DFT results

Compound; Case; Method; Remark; Result
reaction Al(C2H5)2(Cp)* → Al(C2H5)2* + (Cp)* on Al-terminated Al3Ti(110); -; harmonic transition-state theory on RPBE//rev-vdW-DF2; "the barrier may be far too high, as the path may not begin at the reactant's lowest pose; DFT didn't follow the whole path; the reactant is unbound in this method, so this means little"; "log10 of the forward rate constant in s⁻¹ (200 °C) 10.3; log10 of the forward rate constant in s⁻¹ (300 °C) 10.9; log10 of the forward rate constant in s⁻¹ (400 °C) 11.3"
reaction Al(N(CH3)2)(Cp)* → Al(N(CH3)2)* + (Cp)* on Al-terminated θ-CuAl2(001); -; harmonic transition-state theory on rev-vdW-DF2; this method missed its lab check on barriers; "log10 of the forward rate constant in s⁻¹ (200 °C) 6.5; log10 of the forward rate constant in s⁻¹ (300 °C) 7.5; log10 of the forward rate constant in s⁻¹ (400 °C) 8.2; log10 of the backward rate constant in s⁻¹ (300 °C, per site at unit coverages) 8.8"
reaction Ir(cyclo[CCH2CH2CHCHCH2CH2CH])(Cp)* → Ir(Cp)* + cyclo[CCH2CH2CHCHCH2CH2CH]* on Ir(211); -; harmonic transition-state theory on r²SCAN+rVV10//rev-vdW-DF2; "the same calculation in rev-vdW-DF2 missed its lab check on barriers; the barrier may be far too high, as the path may not begin at the reactant's lowest pose"; "log10 of the forward rate constant in s⁻¹ (200 °C) 3.3; log10 of the forward rate constant in s⁻¹ (300 °C) 5.1; log10 of the forward rate constant in s⁻¹ (400 °C) 6.5; log10 of the backward rate constant in s⁻¹ (300 °C, per site at unit coverages) -3.8"
the reaction TiF2* → TiF* + F* on Si/Ti-terminated C54-TiSi2(131) (axes a < b < c); -; harmonic transition-state theory on rev-vdW-DF2; "this method missed its lab check on barriers; the saddle has no imaginary mode on a rigid slab; the surface itself rearranges"; "log10 of the forward rate constant in s⁻¹ (200 °C) 0.2; log10 of the forward rate constant in s⁻¹ (300 °C) 2.4; log10 of the forward rate constant in s⁻¹ (400 °C) 3.9; log10 of the backward rate constant in s⁻¹ (300 °C, per site at unit coverages) 10.2"
the reaction CH3CO* → CH3C* + O* on Mo(111); -; harmonic transition-state theory on r²SCAN+rVV10//rev-vdW-DF2; the same calculation in rev-vdW-DF2 missed its lab check on barriers; "log10 of the forward rate constant in s⁻¹ (200 °C) 9.4; log10 of the forward rate constant in s⁻¹ (300 °C) 10.1; log10 of the forward rate constant in s⁻¹ (400 °C) 10.6; log10 of the backward rate constant in s⁻¹ (300 °C, per site at unit coverages) -2.4"
the reaction Ru(cyclo[CCHCHCHCHCH])(chd)* → Ru(chd)* + cyclo[CCHCHCHCHCH]* on Ru/Si-terminated CsCl-type RuSi(110); chd: 1,3-cyclohexadiene; harmonic transition-state theory on rev-vdW-DF2; this method missed its lab check on barriers; "log10 of the forward rate constant in s⁻¹ (200 °C) 3.9; log10 of the forward rate constant in s⁻¹ (300 °C) 5.6; log10 of the forward rate constant in s⁻¹ (400 °C) 6.7; log10 of the backward rate constant in s⁻¹ (300 °C, per site at unit coverages) 6.9"
RhH(PF₃)* → RhH* + PF₃* on Si-terminated RhSi(011) (MnP type, lattice parameters b < a < c); -; harmonic transition-state theory on RPBE//rev-vdW-DF2; -; "log10 of the forward rate constant in s⁻¹ (200 °C) -5.5; log10 of the forward rate constant in s⁻¹ (300 °C) -2.4; log10 of the forward rate constant in s⁻¹ (400 °C) -0.2; log10 of the backward rate constant in s⁻¹ (300 °C, per site at unit coverages) 4.7"
CH₃C(O)NCH* + O* → CH₃C(O)NC* + OH* on Cu(111); -; harmonic transition-state theory on optB88-vdW//rev-vdW-DF2; the same calculation in rev-vdW-DF2 missed its lab check on barriers; "log10 of the forward rate constant in s⁻¹ (200 °C, per site at unit coverages) 7.7; log10 of the forward rate constant in s⁻¹ (300 °C, per site at unit coverages) 8.9; log10 of the forward rate constant in s⁻¹ (400 °C, per site at unit coverages) 9.7; log10 of the backward rate constant in s⁻¹ (300 °C, per site at unit coverages) 3.1"
loss of one H atom from adsorbed CH₂C(CH₂)NH₂ to the surface, forming CH₂C(CH₂)NH* and H*, on Si-terminated NiSi₂(111); -; harmonic transition-state theory on r²SCAN+rVV10//rev-vdW-DF2; the same calculation in rev-vdW-DF2 missed its lab check on barriers; "log10 of the forward rate constant in s⁻¹ (200 °C) 6.0; log10 of the forward rate constant in s⁻¹ (300 °C) 7.2; log10 of the forward rate constant in s⁻¹ (400 °C) 8.0; log10 of the backward rate constant in s⁻¹ (300 °C, per site at unit coverages) 3.4"
*Al(Me-amd)I → *AlI + *Me-amd on IrAl(110) (Al/Ir termination); Me-amd: N,N'-dimethylacetamidinate; harmonic transition-state theory on optB88-vdW//rev-vdW-DF2; "the same calculation in rev-vdW-DF2 missed its lab check on barriers; DFT didn't follow the whole path"; "log10 of the forward rate constant in s⁻¹ (200 °C) 5.5; log10 of the forward rate constant in s⁻¹ (300 °C) 6.5; log10 of the forward rate constant in s⁻¹ (400 °C) 7.2; log10 of the backward rate constant in s⁻¹ (300 °C, per site at unit coverages) 13.1"
reaction Ru(Me-amd)2(CO)2* + O* → Ru(Me-amd)2(CO)* + CO2* on Ru(0001); Me-amd: N,N'-dimethylacetamidinate; harmonic transition-state theory on optB88-vdW//rev-vdW-DF2; "the same calculation in rev-vdW-DF2 missed its lab check on barriers; only an estimate, as no saddle converged"; "log10 of the forward rate constant in s⁻¹ (200 °C, per site at unit coverages) 0.5; log10 of the forward rate constant in s⁻¹ (300 °C, per site at unit coverages) 2.5; log10 of the forward rate constant in s⁻¹ (400 °C, per site at unit coverages) 4.0; log10 of the backward rate constant in s⁻¹ (300 °C, per site at unit coverages) 5.1"
*CNH₂ → *CNH + *H on t-MoSi₂(112) (tetragonal phase, Si-terminated); -; harmonic transition-state theory on rev-vdW-DF2; this method missed its lab check on barriers; "log10 of the forward rate constant in s⁻¹ (200 °C) 1.8; log10 of the forward rate constant in s⁻¹ (300 °C) 3.8; log10 of the forward rate constant in s⁻¹ (400 °C) 5.2; log10 of the backward rate constant in s⁻¹ (300 °C, per site at unit coverages) 2.3"
the reaction SiH2Br* → SiH2* + Br* on Si-terminated tetragonal WSi2(112); -; harmonic transition-state theory on RPBE//rev-vdW-DF2; -; "log10 of the forward rate constant in s⁻¹ (200 °C) 7.1; log10 of the forward rate constant in s⁻¹ (300 °C) 8.0; log10 of the forward rate constant in s⁻¹ (400 °C) 8.7; log10 of the backward rate constant in s⁻¹ (300 °C, per site at unit coverages) 4.4"
the reaction Al(N(CH3)2)2* + RuCl2(CO)3* → Al(N(CH3)2)2Cl* + RuCl(CO)3* on Al-terminated RuAl(100); -; harmonic transition-state theory on optB88-vdW//rev-vdW-DF2; "the same calculation in rev-vdW-DF2 missed its lab check on barriers; close to its periodic image, so may depend on the cell's size; a lower path, on which other bonds change too, may exist; a lower minimum lies just before the saddle"; "log10 of the forward rate constant in s⁻¹ (200 °C, per site at unit coverages) 11.1; log10 of the forward rate constant in s⁻¹ (300 °C, per site at unit coverages) 11.3; log10 of the forward rate constant in s⁻¹ (400 °C, per site at unit coverages) 11.5"
decomposition of surface-bound Al(CH₃)₂F to surface-bound Al(CH₃)₂ and fluorine adatom on Rh(111); -; harmonic transition-state theory on RPBE//rev-vdW-DF2; -; "log10 of the forward rate constant in s⁻¹ (200 °C) -0.8; log10 of the forward rate constant in s⁻¹ (300 °C) 1.6; log10 of the forward rate constant in s⁻¹ (400 °C) 3.4; log10 of the backward rate constant in s⁻¹ (300 °C, per site at unit coverages) 12.0; log10 of the reaction probability per collision from the gas (300 °C) -10.2"
the reaction CN* → C* + N* on N/Ti-terminated TiN(100); -; harmonic transition-state theory on optB88-vdW//rev-vdW-DF2; "the same calculation in rev-vdW-DF2 missed its lab check on barriers; a much lower path may exist"; "log10 of the forward rate constant in s⁻¹ (200 °C) -25.3; log10 of the forward rate constant in s⁻¹ (300 °C) -18.7; log10 of the forward rate constant in s⁻¹ (400 °C) -14.2; log10 of the backward rate constant in s⁻¹ (300 °C, per site at unit coverages) 6.8"
dissociation of Al(CH₃CH(CH₂)CH₃)I* into Al(CH₃CH(CH₂)CH₃)* and I* on Al/Sc-terminated Al₃Sc(111); -; harmonic transition-state theory on optB88-vdW//rev-vdW-DF2; the same calculation in rev-vdW-DF2 missed its lab check on barriers; "log10 of the forward rate constant in s⁻¹ (200 °C) 11.9; log10 of the forward rate constant in s⁻¹ (300 °C) 12.1; log10 of the forward rate constant in s⁻¹ (400 °C) 12.1; log10 of the backward rate constant in s⁻¹ (300 °C, per site at unit coverages) 11.3"
the reaction CH2CCHC* → CH2CCC* + H* on Co/Si-terminated CoSi(100); -; harmonic transition-state theory on r²SCAN+rVV10//rev-vdW-DF2; "the same calculation in rev-vdW-DF2 missed its lab check on barriers; the slab's lower magnetic state isn't used"; "log10 of the forward rate constant in s⁻¹ (200 °C) 2.4; log10 of the forward rate constant in s⁻¹ (300 °C) 4.3; log10 of the forward rate constant in s⁻¹ (400 °C) 5.6; log10 of the backward rate constant in s⁻¹ (300 °C, per site at unit coverages) 8.2"
dissociation of adsorbed C₂H₅ into adsorbed C₂H₄ and an adsorbed H atom on Al-terminated γ-TiAl(110); -; harmonic transition-state theory on r²SCAN+rVV10//rev-vdW-DF2; "the same calculation in rev-vdW-DF2 missed its lab check on barriers; the slab's lower magnetic state isn't used"; "log10 of the forward rate constant in s⁻¹ (200 °C) 3.3; log10 of the forward rate constant in s⁻¹ (300 °C) 4.9; log10 of the forward rate constant in s⁻¹ (400 °C) 6.0; log10 of the backward rate constant in s⁻¹ (300 °C, per site at unit coverages) 6.4"
the reaction MoO2(NH)* → MoO(OH)N* on Mo/N-terminated β-Mo2N(001); -; harmonic transition-state theory on optB88-vdW//rev-vdW-DF2; the same calculation in rev-vdW-DF2 missed its lab check on barriers; "log10 of the forward rate constant in s⁻¹ (200 °C) -5.3; log10 of the forward rate constant in s⁻¹ (300 °C) -2.1; log10 of the forward rate constant in s⁻¹ (400 °C) 0.1; log10 of the backward rate constant in s⁻¹ (300 °C) 0.6"
surface reaction SiClF₂* → SiF₂* + Cl* on the Si-terminated IrSi(011) surface (axes b < a < c); -; harmonic transition-state theory on optB88-vdW//rev-vdW-DF2; the same calculation in rev-vdW-DF2 missed its lab check on barriers; "log10 of the forward rate constant in s⁻¹ (200 °C) 12.1; log10 of the forward rate constant in s⁻¹ (300 °C) 12.2; log10 of the forward rate constant in s⁻¹ (400 °C) 12.3; log10 of the backward rate constant in s⁻¹ (300 °C, per site at unit coverages) 7.6"
reaction TaCp(CO)4* → TaCp(CO)3* + CO* on Al-terminated Al3Ta(110) precovered with 17.2 Al per nm²; 1.86 nm² of surface per periodic cell; harmonic transition-state theory on optB88-vdW//rev-vdW-DF2; "the same calculation in rev-vdW-DF2 missed its lab check on clean surfaces' barriers; may be too fast, as any rise to the separated fragments isn't counted"; "log10 of the forward rate constant in s⁻¹ (200 °C) 5.3; log10 of the forward rate constant in s⁻¹ (300 °C) 6.7; log10 of the forward rate constant in s⁻¹ (400 °C) 7.7; log10 of the reaction probability per collision from the gas (300 °C) -6.0"
dissociation of CH₃CH* into CH₃C* and H* on the Si-terminated TiSi(210) surface (lattice parameters b < c < a); -; harmonic transition-state theory on r²SCAN+rVV10//rev-vdW-DF2; the same calculation in rev-vdW-DF2 missed its lab check on barriers; "log10 of the forward rate constant in s⁻¹ (200 °C) 4.0; log10 of the forward rate constant in s⁻¹ (300 °C) 5.6; log10 of the forward rate constant in s⁻¹ (400 °C) 6.8; log10 of the backward rate constant in s⁻¹ (300 °C, per site at unit coverages) 8.1"
HCN(ads) → CN(ads) + H(ads) on NiSi(010) (Ni/Si termination, b < a < c); -; harmonic transition-state theory on r²SCAN+rVV10//rev-vdW-DF2; "the same calculation in rev-vdW-DF2 missed its lab check on barriers; the surface itself rearranges"; "log10 of the forward rate constant in s⁻¹ (200 °C) 1.2; log10 of the forward rate constant in s⁻¹ (300 °C) 3.4; log10 of the forward rate constant in s⁻¹ (400 °C) 4.9; log10 of the backward rate constant in s⁻¹ (300 °C, per site at unit coverages) 3.3; log10 of the reaction probability per collision from the gas (300 °C) 0.0"
dissociation of adsorbed PtI into Pt and I adatoms on Si-terminated PtSi(011) (lattice constants b < a < c); -; harmonic transition-state theory on r²SCAN+rVV10//rev-vdW-DF2; the same calculation in rev-vdW-DF2 missed its lab check on barriers; "log10 of the forward rate constant in s⁻¹ (200 °C) 10.1; log10 of the forward rate constant in s⁻¹ (300 °C) 10.4; log10 of the forward rate constant in s⁻¹ (400 °C) 10.7; log10 of the backward rate constant in s⁻¹ (300 °C, per site at unit coverages) 11.7"
loss of one H atom from adsorbed CH₂NH to the surface, forming CHNH* and H*, on Si-terminated TaSi₂(101̄2); -; harmonic transition-state theory on rev-vdW-DF2; "this method missed its lab check on barriers; the surface itself rearranges"; "log10 of the forward rate constant in s⁻¹ (200 °C) 5.7; log10 of the forward rate constant in s⁻¹ (300 °C) 7.0; log10 of the forward rate constant in s⁻¹ (400 °C) 7.9"
decomposition of chemisorbed or physisorbed CH₃C(N)NCH(CH₂)CH₂ to surface-bound CH₃C(N)NCH(CH)CH₂ and H on Al/Co-terminated CoAl(110); -; harmonic transition-state theory on rev-vdW-DF2; this method missed its lab check on barriers; "log10 of the forward rate constant in s⁻¹ (200 °C) 9.3; log10 of the forward rate constant in s⁻¹ (300 °C) 10.0; log10 of the forward rate constant in s⁻¹ (400 °C) 10.5; log10 of the backward rate constant in s⁻¹ (300 °C, per site at unit coverages) 7.6"
cyclo[CCHCHCHCH]* → cyclo[CCCHCHCH]* + H* on the Si-terminated (111) surface of CoSi₂; -; harmonic transition-state theory on rev-vdW-DF2; this method missed its lab check on barriers; "log10 of the forward rate constant in s⁻¹ (200 °C) 3.2; log10 of the forward rate constant in s⁻¹ (300 °C) 4.9; log10 of the forward rate constant in s⁻¹ (400 °C) 6.1; log10 of the backward rate constant in s⁻¹ (300 °C, per site at unit coverages) 5.3"
bond scission of adsorbed SiI₂OCH₃ that gives CH₃O* and SiI₂* on the Si-terminated (101̄2) surface of NbSi₂; -; harmonic transition-state theory on optB88-vdW//rev-vdW-DF2; the same calculation in rev-vdW-DF2 missed its lab check on barriers; "log10 of the forward rate constant in s⁻¹ (200 °C) 10.0; log10 of the forward rate constant in s⁻¹ (300 °C) 10.5; log10 of the forward rate constant in s⁻¹ (400 °C) 10.8"